With optB88-vdW//rev-vdW-DF2, we obtain for the reaction ZrCp2Cl2* → ZrCp2Cl* + Cl* on Al-terminated D023-ZrAl3(110) (remark: the same calculation in rev-vdW-DF2 missed its lab check; the barrier may be too low, as DFT didn't follow the whole path) an Ea from the adsorbed reactant of 0.43 eV and a transition-state energy relative to the gas-phase reactant of -0.67 eV.
With RPBE//rev-vdW-DF2, we obtain for the reaction Hf(NH)F4* → HfF4* + NH* on Hf/N-terminated HfN(100) an Ea from the adsorbed reactant of 2.41 eV.
With r2SCAN+rVV10//rev-vdW-DF2, we obtain for H2O2(ads) → 2 OH(ads) on Rh(111) with 6.0 preadsorbed Cl atoms per nm² (supercell area of 1.01 nm²) (remark: the same calculation in rev-vdW-DF2 missed its lab check on clean surfaces' barriers; an adsorbed state may be short-lived; the saddle has no imaginary mode on a rigid slab; the saddle is mainly another motion than the bond's breaking; the slab's lower magnetic state isn't used) an Ea from the adsorbed reactant of 0.09 eV.
With r2SCAN+rVV10//rev-vdW-DF2, we obtain for the reaction Ir(C2H4)2(acac)* → Ir(C2H4)(acac)* + C2H4* on Ir(211) precovered with 7.7 NH per nm² (1.82 nm² cell, acac: acetylacetonate) (remark: the same calculation in rev-vdW-DF2 missed its lab check on clean surfaces' barriers; the barrier may be far too high, as the path may not begin at the reactant's lowest pose) an Ea from the adsorbed reactant of 0.78 eV.
With RPBE//rev-vdW-DF2, we obtain for the reaction Co(iPr-amd)2* → Co(iPr-amd)* + iPr-amd* on Si-terminated CoSi2(111) precovered with 2.0 N(CH3)2 per nm² (1.49 nm² cell, iPr-amd: N,N'-diisopropylacetamidinate) (remark: a lower path may have been missed; only an estimate, as no saddle converged; may be bound too weakly, as this method favours another spin; the reactant is unbound in this method, so this means little) an Ea from the adsorbed reactant of 2.54 eV.
Calculations on the decomposition of surface-bound PtF6 to surface-bound PtF5 and fluorine adatom on Pt(111) with rev-vdW-DF2 (remark: this method missed its lab check) yield an Ea from the adsorbed reactant of 0.89 eV and a transition-state energy relative to the gas-phase reactant of -2.35 eV.
With RPBE//rev-vdW-DF2, we obtain for C2H5* → CH3CH* + H* on Al/Cu-terminated θ-CuAl2(101) an Ea from the adsorbed reactant of 1.42 eV.
Calculations on the reaction C2H5* → CH3CH* + H* on Al-terminated Ni2Al3(10-11) with rev-vdW-DF2 (remark: this method missed its lab check) yield an Ea from the adsorbed reactant of 1.47 eV.
With rev-vdW-DF2, we obtain for adsorbed CH2CHCHC → adsorbed CHCHCHC + adsorbed H on η2-CuAl(001) with Al/Cu termination, lattice axes labelled so that b < c < a (remark: this method missed its lab check) an Ea from the adsorbed reactant of 0.99 eV.
Calculations on the surface reaction CH2NH2_ads → CH2_ads + NH2_ads at the Al/Ru-terminated (110) surface of RuAl with r2SCAN+rVV10//rev-vdW-DF2 (remark: the same calculation in rev-vdW-DF2 missed its lab check; the slab's lower magnetic state isn't used; further bonds break past the saddle) yield an Ea from the adsorbed reactant of 0.86 eV.
With rev-vdW-DF2, we obtain for SiCl4(ads) → SiCl3(ads) + Cl(ads) on C54 TiSi2(111) (Si termination, N(CH3)2 precoverage 3.7 nm⁻²) (supercell area of 1.36 nm²) (remark: this method missed its lab check on clean surfaces' barriers; the barrier may be too high, as the path starts above the reactants' lowest state) an Ea from the adsorbed reactant of 1.17 eV, a transition-state energy relative to the gas-phase reactant of 0.82 eV and a coverage-induced shift of the transition-state energy from its clean-surface value, both relative to the gas phase of 0.60 eV.
Calculations on the reaction Ru(EtCp)(dmpd)* → Ru(EtCp)* + dmpd* on Ru(0001) precovered with 7.5 CO per nm² (1.59 nm² cell, dmpd: 2,4-dimethylpentadienyl) with RPBE//rev-vdW-DF2 (remark: the barrier may be too high, as the path starts above the reactants' lowest state; DFT didn't follow the whole path; the reactant is unbound in this method, so this means little) yield an Ea from the adsorbed reactant of 1.96 eV.
Calculations on dissociation of adsorbed SiH3Cl into SiH3* and Cl* on the Ru/Si-terminated (110) surface of CsCl-type RuSi at an extra Si precoverage of 14.4 nm⁻² (supercell area of 0.97 nm²) with optB88-vdW//rev-vdW-DF2 (remark: the same calculation in rev-vdW-DF2 missed its lab check on clean surfaces' barriers) yield an Ea from the adsorbed reactant of 0.90 eV and a transition-state energy relative to the gas-phase reactant of 0.51 eV.
Calculations on scission of surface-bound CH3N(C)CH2CN(CH)CH3 into surface-bound CH3N(C)CH2CNCH3 and CH on Co(0001) with rev-vdW-DF2 (remark: this method missed its lab check) yield an Ea from the adsorbed reactant of 0.54 eV.
With RPBE//rev-vdW-DF2, we obtain for the decomposition of surface-bound SiCl4 to surface-bound SiCl3 and Cl on Si-terminated IrSi(011) (b < a < c) bearing an Si precoverage of 7.6 per nm² (supercell area of 1.57 nm²) (remark: the saddle is mainly another motion than the bond's breaking; the reactant is unbound in this method, so this means little) an Ea from the adsorbed reactant of 0.71 eV.
Calculations on the reaction Al(acac)Cl* → Al(acac)* + Cl* on Al-terminated NiAl(100) (acac: acetylacetonate) with r2SCAN+rVV10//rev-vdW-DF2 (remark: the same calculation in rev-vdW-DF2 missed its lab check; an earlier saddle may be higher) yield an Ea from the adsorbed reactant of 0.78 eV.
Calculations on Cp2MoH2(ads) → CpMoH2(ads) + Cp(ads) on Mo(110) with 11.4 H/nm² preadsorbed (supercell area of 1.75 nm²) with optB88-vdW//rev-vdW-DF2 (remark: the same calculation in rev-vdW-DF2 missed its lab check on clean surfaces' barriers; an adsorbate's ring lies on the surface, and has nearly left its metal; an adsorbed state may be short-lived) yield an Ea from the adsorbed reactant of 0.15 eV.
Calculations on the reaction Ni(iPr-dad)2* → Ni(iPr-dad)* + iPr-dad* on Ni/Si-terminated NiSi(111) precovered with 3.9 CH3 per nm² (1.54 nm² cell, iPr-dad: 1,4-diisopropyl-1,4-diazabutadiene) with RPBE//rev-vdW-DF2 (remark: DFT didn't follow the whole path; the reactant is unbound in this method, so this means little) yield an Ea from the adsorbed reactant of 2.95 eV.
With RPBE//rev-vdW-DF2, we obtain for the reaction Mo(CH3C(CH2)(CH3)N)((CH3)3CN)* → Mo((CH3)3CN)* + CH3C(CH2)(CH3)N* on Mo/Si-terminated tetragonal MoSi2(110) an Ea from the adsorbed reactant of 1.69 eV.
With r2SCAN+rVV10//rev-vdW-DF2, we obtain for the surface reaction SiClOCH(CH3)2_ads → CH3CH(CH3)O_ads + SiCl_ads at the Si/Ti-terminated (0001) surface of Ti5Si3 (remark: the same calculation in rev-vdW-DF2 missed its lab check; run without spin, with rev-vdW-DF2's change with spin added; the program warned about an electronic state; the barrier may be too low, as DFT didn't follow the whole path) an Ea from the adsorbed reactant of 0.71 eV.